- θ-alumina, Hf_Al, charge 0, spin 1/2, on the Al site with 6 O at a mean 1.93 Å, about Cs symmetry, nucleus: O with 3 Al at 1.78 to 1.84 Å, 3.15 Å from the atom with the most spin: HSE06 oxygen-17 hyperfine interaction tensor eigenvalue closest to zero -88.6 MHz, ¹⁷O A-tensor eigenvalue of intermediate magnitude -89.6 MHz, ¹⁷O principal hyperfine coupling constant (largest in magnitude) -117 MHz, core-polarization contribution to the ¹⁷O isotropic hyperfine coupling constant 5.53 MHz
- m-zirconia, Te_O, charge +1, spin 1/2, on the O site with 3 Zr at a mean 2.09 Å, about C1 symmetry, nucleus: O with 4 Zr at 2.18 to 2.30 Å and 1 O at 2.51 Å, 2.88 Å from the atom with the most spin: HSE06 (remark: this charge is never the stable one) oxygen-17 hyperfine interaction tensor eigenvalue closest to zero -20.9 MHz, ¹⁷O A-tensor eigenvalue of intermediate magnitude -21.0 MHz, ¹⁷O principal hyperfine coupling constant (largest in magnitude) -41.5 MHz, core-polarization contribution to the ¹⁷O isotropic hyperfine coupling constant 5.42 MHz
- hafnon (hafnium silicate), Ti_Hf-H_i associate, charge 0, spin 1/2, about C1 symmetry, nucleus: O with 1 H at 0.98 Å, 1 Si at 1.69 Å, 1 Ti at 2.28 Å and 1 Hf at 2.44 Å, 2.28 Å from the atom with the most spin: HSE06 oxygen-17 hyperfine interaction tensor eigenvalue closest to zero 1.83 MHz, ¹⁷O A-tensor eigenvalue of intermediate magnitude 3.34 MHz, ¹⁷O principal hyperfine coupling constant (largest in magnitude) 3.78 MHz, core-polarization contribution to the ¹⁷O isotropic hyperfine coupling constant -0.20 MHz
- β-Ga2O3 (C2/m), Al on Ga's site next to Li on Ga's site, charge -1, spin 1/2, on the Ga site with 4 O at a mean 1.84 Å and the Ga site with 6 O at a mean 2.00 Å, about C1 symmetry, nucleus: O with 2 Ga at 2.01 Å and 1 Li at 2.05 Å, with the most spin: HSE06 oxygen-17 hyperfine interaction tensor eigenvalue closest to zero 85.3 MHz, ¹⁷O A-tensor eigenvalue of intermediate magnitude 87.8 MHz, ¹⁷O principal hyperfine coupling constant (largest in magnitude) -316 MHz, core-polarization contribution to the ¹⁷O isotropic hyperfine coupling constant 115 MHz
- monoclinic HfO2 (P21/c), Zr on Hf's site next to interstitial N, charge 0, spin 1/2, about C1 symmetry, nucleus: O with 3 Hf at 2.04 to 2.15 Å, 2.51 Å from the atom with the most spin: HSE06 (remark: this charge is never the stable one) oxygen-17 hyperfine interaction tensor eigenvalue closest to zero -5.87 MHz, ¹⁷O A-tensor eigenvalue of intermediate magnitude -6.10 MHz, ¹⁷O principal hyperfine coupling constant (largest in magnitude) -32.2 MHz, core-polarization contribution to the ¹⁷O isotropic hyperfine coupling constant 7.10 MHz
- A-lanthanum oxide, Co_La, charge +2, spin 3, about Cs symmetry, nucleus: O with 5 La at 2.67 to 2.81 Å and 4 O at 2.96 to 2.98 Å, 3.35 Å from the atom with the most spin: HSE06 (remark: a lower, rearranged state exists) oxygen-17 hyperfine interaction tensor eigenvalue closest to zero 14.6 MHz, ¹⁷O A-tensor eigenvalue of intermediate magnitude 14.9 MHz, ¹⁷O principal hyperfine coupling constant (largest in magnitude) -49.1 MHz, core-polarization contribution to the ¹⁷O isotropic hyperfine coupling constant 18.2 MHz
- rutile SnO2 (P42/mnm), Ni on Sn's site, charge +1, spin 1/2, about C2v symmetry, nucleus: O with 1 Ni at 1.93 Å and 2 Sn at 2.30 Å, with the most spin: HSE06 oxygen-17 hyperfine interaction tensor eigenvalue closest to zero 66.8 MHz, ¹⁷O A-tensor eigenvalue of intermediate magnitude 76.6 MHz, ¹⁷O principal hyperfine coupling constant (largest in magnitude) -325 MHz, core-polarization contribution to the ¹⁷O isotropic hyperfine coupling constant 119 MHz
- rutile germanium dioxide, Cu_Ge, charge 0, spin 3/2, about Cs symmetry, nucleus: O with 2 Ge at 1.82 to 1.87 Å and 1 Cu at 1.94 Å, 1.94 Å from the atom with the most spin: HSE06 oxygen-17 hyperfine interaction tensor eigenvalue closest to zero -12.5 MHz, ¹⁷O A-tensor eigenvalue of intermediate magnitude -13.3 MHz, ¹⁷O principal hyperfine coupling constant (largest in magnitude) -35.7 MHz, core-polarization contribution to the ¹⁷O isotropic hyperfine coupling constant 6.09 MHz
- HfZrO4 (Pc), Al on Hf's site next to La on Zr's site, polar orthorhombic phase, Hf and Zr in alternate (001) planes, charge -1, spin 1/2, about C1 symmetry, nucleus: O with 1 Hf at 2.11 Å, 1 O at 2.11 Å and 2 Zr at 2.14 to 2.18 Å, 2.11 Å from the atom with the most spin: HSE06 (remark: this charge is never the stable one) oxygen-17 hyperfine interaction tensor eigenvalue closest to zero 1.77 MHz, ¹⁷O A-tensor eigenvalue of intermediate magnitude 2.84 MHz, ¹⁷O principal hyperfine coupling constant (largest in magnitude) -228 MHz, core-polarization contribution to the ¹⁷O isotropic hyperfine coupling constant 65.8 MHz
- B4 zinc oxide, Cu_Zn-S_O associate, charge 0, spin 1/2, about Cs symmetry, nucleus: O with 4 Zn at 1.96 to 1.98 Å, 5.33 Å from the atom with the most spin, mean of 2 alike: HSE06 oxygen-17 hyperfine interaction tensor eigenvalue closest to zero -2.05 MHz, ¹⁷O A-tensor eigenvalue of intermediate magnitude -2.07 MHz, ¹⁷O principal hyperfine coupling constant (largest in magnitude) -4.13 MHz, core-polarization contribution to the ¹⁷O isotropic hyperfine coupling constant 0.48 MHz
- anatase TiO2 (I41/amd), Ni on Ti's site, charge +1, spin 1/2, about Cs symmetry, nucleus: O with 1 Ni at 1.84 Å and 2 Ti at 1.95 to 1.97 Å, 3.65 Å from the atom with the most spin: HSE06 (remark: a lower, rearranged state exists) oxygen-17 hyperfine interaction tensor eigenvalue closest to zero 4.23 MHz, ¹⁷O A-tensor eigenvalue of intermediate magnitude 4.93 MHz, ¹⁷O principal hyperfine coupling constant (largest in magnitude) 12.9 MHz, core-polarization contribution to the ¹⁷O isotropic hyperfine coupling constant -2.18 MHz
- bixbyite indium oxide, Rh_In, charge +1, spin 1/2, on the In site with 6 O at a mean 2.18 Å, about Ci symmetry, nucleus: O with 1 Rh at 1.99 Å and 3 In at 2.22 to 2.29 Å, 1.99 Å from the atom with the most spin, mean of 2 alike: HSE06 oxygen-17 hyperfine interaction tensor eigenvalue closest to zero 4.98 MHz, ¹⁷O A-tensor eigenvalue of intermediate magnitude 7.42 MHz, ¹⁷O principal hyperfine coupling constant (largest in magnitude) -27.9 MHz, core-polarization contribution to the ¹⁷O isotropic hyperfine coupling constant 7.91 MHz